Calculations on high-pressure δ-vanadium pentoxide with PBEsol yield an E_f of -2.23 eV/atom. In experiments on V2O5 (orthorhombic, Pmmn), the formation enthalpy is -1551 kJ/mol (298 K).

With r²SCAN, we obtain for a neutral K vacancy in KMgAuSe2 [P2/c] (30-atom cell, from the pure elements) a defect formation enthalpy ΔHf of 3.44 eV.

With vdW-DF, we obtain for a (100) thin film of TiAu intermetallic (slab thickness of about 14 Å) a total magnetic moment per atom of 0.39 μB/atom.

With MVS, we obtain for monoclinic TaNb3SeS11 [No. 6] a 589 nm reflectivity of 39.08 %, an index of refraction n for 589 nm light of 4.114, an imaginary part of the refractive index at 589 nm of 0.926, an index of refraction n for 193 nm light of 1.828 and an imaginary part of the refractive index at 193 nm of 2.246.